Calculated properties

reaction Ru(C6H6)(chd)* → Ru(cyclo[CCHCHCHCHCH])(chd)* + H* on Al-terminated RuAl(100) precovered with 1.9 CH3CH(CH2)CH3 per nm², 1.61 nm² cell, chd: 1,3-cyclohexadiene / RPBE//rev-vdW-DF2 (remark: the barrier may be too low, as DFT didn't follow the whole path; it binds differently on the clean surface) / ΔΔE_TS (covered − clean, each vs. gas phase) 0.12 eV
c-boron nitride, C–Si defect pair (C_B–Si_B), charge 0, atom: C with 3 N at 1.49 to 1.53 Å and 1 Si at 1.87 Å, part of the defect / PBEsol ΔSCF on r2SCAN geometries (remark: such values missed their lab check) / C 1s core-level binding energy shift relative to substitutional C on the N site in charge state -1 5.70 eV
amorphous Ga-Zn oxide (Ga:Zn = 2:1), O atom (of a hydroxyl; neighbours Ga at 1.87 Å (which has 4 O), Zn at 2.06 Å (4 O), Ga at 2.32 Å (6 O); H at 0.979 Å; 0.98 Å from the defect) at an O vacancy holding two H (charge +2; as one H on metal and a hydroxyl; the missing O was bonded to 2 Ga and 1 Zn; nearest metals Ga at 1.7 Å, Zn at 2.0 Å, Ga at 2.5 Å, Zn at 2.9 Å and Ga at 3.1 Å) / r2SCAN meta-GGA (remark: not checked against measurements; a learned potential made the glass; includes a lasting rearrangement of the glass; without the cell's charged background, about 0.2 eV higher per unit of positive charge; with the core hole its sign may differ) / initial-state O 1s core-level binding energy shift relative to the O average in the defect-free film 1.17 eV / initial-state ΔBE(O 1s) vs. the same atom without the defect 1.53 eV
the aqueous cleavage of the Ge-N bond of GeF3-NH2 (a cluster model of the oxidised surface of a nitride of Ge) by OH⁻, 3 further explicit waters, etchant at 1 mol/L, an alternative to the lowest path found, associative path / LC-ωPBE-D3(BJ)/SMD//B3LYP-D4 (remark: this method missed its lab check) / Gibbs energy of activation at 25 °C taken as the largest increase from the reactants or any preceding minimum 51.6 kJ mol⁻¹
near-interface V_N, Si3N4 on the polar faces of Al0.25Ga0.75N, interface 1, metal-polar (0001) surface of Al0.25Ga0.75N adjoining Si3N4: site 3.9 Å within Al0.25Ga0.75N, bonded to 4 Ga / r2SCAN meta-GGA (remark: one site in one model; the same calculation in HSE06 missed its lab check) / defect transition level (+3/+1) above EV of Al0.25Ga0.75N 0.08 eV / defect transition level (+1/0) above EV of Al0.25Ga0.75N 2.35 eV / defect transition level (0/-1) above EV of Al0.25Ga0.75N 2.69 eV
missing oxygen atom with 2 added hydrogen atoms near the GaN(0001)/Al2SiO5 interface, depth 0.8 Å in a-Al2SiO5 from interface 1 with the Ga face (0001) of GaN / HSE06 hybrid DFT (remark: one site in one model; a lower structure may be missing; not checked against measurements) / binding energy (positive if bound) relative to 2 separate atoms of interstitial H 2.8 Å into the amorphous Al2SiO5 (Fermi level at mid-gap of GaN) -1.92 eV
near-interface Zn_Si in an a-SiO2/a-InGaZnO4 stack, a-SiO2 side, 2.3 Å from interface 1, site with 4 O nearest neighbors / r2SCAN meta-GGA (remark: one site in one model; includes a wider rearrangement of the stack; involves a charge at which the stack's own anions bond to each other; not converged with the cell's size; the same calculation in HSE06 missed its lab check) / Fermi level above the amorphous InGaZnO4 VBM at which charge states +1 and 0 have equal formation energy 0.37 eV / Fermi level above the amorphous InGaZnO4 VBM at which charge states 0 and -1 have equal formation energy 1.35 eV
Re diffusion along the Σ11 [1-10] symmetric tilt boundary with a (113) boundary plane in fcc Rh / r2SCAN meta-GGA (remark: this method missed its lab check; not relaxed in its magnetic state) / activation energy in the easiest direction minus the bulk value -1.61 eV / difference between grain-boundary and bulk activation energies plus segregation energy (lowest-barrier direction) -1.62 eV